DFT results

an O vacancy with added H near the interface of orthorhombic Hf0.5Zr0.5O2(100) on amorphous SiO2, 0.3 Å into the orthorhombic Hf0.5Zr0.5O2 from interface 2 by HSE06 (remark: one site in one model; the defect moves or rebonds away from this site; the passivant doesn't stay bonded at the defect; a nearby site is lower; a lower state of another sort isn't counted; includes a wider rearrangement of the stack; its depth differs with its charge; not checked against measurements) → binding energy (positive if bound) relative to interstitial H 2.8 Å into the amorphous SiO2 (Fermi level at the VBM of orthorhombic Hf0.5Zr0.5O2) -0.29 eV, binding energy (positive if bound) relative to interstitial H 2.8 Å into the amorphous SiO2 (Fermi level at mid-gap of orthorhombic Hf0.5Zr0.5O2) -0.29 eV